crystal	case	functional	remark	result
bare monoclinic-phase HfO2 (-111) substrate	O atom (in C9H21O3Ti; bonded to C and Ti, and to Hf of the surface; one of 2 alike) of the adsorbed product of the step Ti(OiPr)4 → Ti(OiPr)3* + OiPr*, surface coverage 0.76 nm⁻²	HSE06 ΔSCF on r2SCAN+rVV10 geometries	its lab check passed, but had no case like this; the product may have lower forms	O 1s core ionization energy (relative to the vacuum level of the surface with no adsorbate, calibrated using one experimental peak) 536.93 eV; O 1s CLS relative to the substrate component 1.44 eV
unterminated 4H-SiC(11-20) surface	O atom (bonded to 3 Si of the surface) of adsorbed atomic O, surface coverage 0.93 nm⁻²	HSE06 ΔSCF on r2SCAN+rVV10 geometries	a bond of the surface opens	O 1s core ionization energy (relative to the vacuum level of the surface with no adsorbate, calibrated using one experimental peak) 537.68 eV
hydroxylated wurtzite ZnO(10-10) with 3.0 terminal OH, 3.0 bridging OH and 3.0 H2O per nm²	surface O atom (bonded to H and Zn, and to Al of the adsorbate; donating an H bond to O; level with the adsorbate-free surface's top heavy atom) beside the adsorbed product of the step O-H* + AlMe2(OiPr) → O-AlMe(OiPr)* + CH4, surface coverage 0.75 nm⁻²	r2SCAN ΔSCF on r2SCAN+rVV10 geometries	its lab check passed, but had no case like this; the product may have lower forms	O 1s core ionization energy (relative to the vacuum level of the surface with no adsorbate, calibrated using one experimental peak) 536.25 eV; O 1s CLS relative to the substrate component 1.30 eV; initial-state component of the O 1s binding energy shift with respect to the substrate line -0.01 eV; final-state component of the O 1s CLS (referenced to the substrate line) 1.31 eV
bare r-SnO2(110) (rutile phase)	surface O atom (bonded to 2 Sn, and to Mo of the adsorbate; 0.2 Å above the adsorbate-free surface's top heavy atom) beside reacted MoF6 (split into F5Mo (on O and Sn) and F (on Sn)), surface coverage 0.78 nm⁻²	PBEsol ΔSCF on r2SCAN+rVV10 geometries	its lab check passed, but had no case like this; other products may be lower; less sure, as electrons probably drifted into a level that the hole pulls down	O 1s core ionization energy (relative to the vacuum level of the surface with no adsorbate, calibrated using one experimental peak) 538.09 eV; O 1s CLS relative to the substrate component 1.26 eV
hydroxylated (0001) surface of hexagonal La2O3 with 10.0 OH groups per nm²	O atom (bonded to H and C, and to La of the surface; donating an H bond to O) of intact adsorbed acetylacetone (enol), surface coverage 0.83 nm⁻²	HSE06 ΔSCF on r2SCAN+rVV10 geometries	its lab check passed, but had no case like this; one of several forms of this termination; the surface is metastable, as it has a lower form; at best metastable, as a reacted form is lower; a bond of the surface opens; a little less sure, as it converged slowly	O 1s core ionization energy (relative to the vacuum level of the surface with no adsorbate, calibrated using one experimental peak) 535.62 eV
bare β-Ga2O3(010)	surface O atom (bonded to 2 Ga, and to C of the adsorbate; 0.1 Å above the adsorbate-free surface's top heavy atom) beside intact adsorbed Mo(CO)6, coverage 0.73 per nm²	HSE06 ΔSCF on r2SCAN+rVV10 geometries	its lab check passed, but had no case like this; the surface is metastable, as it has a lower form	O 1s core ionization energy (relative to the vacuum level of the surface with no adsorbate, calibrated using one experimental peak) 538.32 eV; O 1s CLS relative to the substrate component 2.03 eV
hydroxylated α-Al2O3(0001) termination with 15.3 μ-OH/nm²	surface O atom (bonded to 2 Al, and to Al of the adsorbate; 0.1 Å below the adsorbate-free surface's top heavy atom) beside the adsorbed product of the step O-H* + Al(OiPr)3 → O-Al(OiPr)2* + iPrOH, surface coverage 0.73 nm⁻²	PBEsol ΔSCF on r2SCAN+rVV10 geometries	its lab check passed, but had no case like this; the product may have lower forms	O 1s core ionization energy (relative to the vacuum level of the surface with no adsorbate, calibrated using one experimental peak) 534.01 eV; O 1s CLS relative to the substrate component -0.33 eV
α-cristobalite SiO2(101) surface with 4.9 single silanol groups per nm²	surface O atom (bonded to Si, and to Sb of the adsorbate; 0.4 Å below the adsorbate-free surface's top heavy atom) beside the adsorbed product of the step O-Sb(OEt)2* + Se(SiMe3)2 → O-Sb(OEt)(Se(SiMe3))* + SiMe3(OEt) (earlier: Sb(OEt)3 binds at O-H and loses OEt as EtOH), surface coverage 0.61 nm⁻²	r2SCAN ΔSCF on r2SCAN+rVV10 geometries	its lab check passed, but had no case like this; the product may have lower forms; less sure, as electrons probably drifted into a level that the hole pulls down	O 1s core ionization energy (relative to the vacuum level of the surface with no adsorbate, calibrated using one experimental peak) 536.80 eV; O 1s CLS relative to the substrate component -1.17 eV; final-state component of the O 1s CLS (referenced to the substrate line) -0.83 eV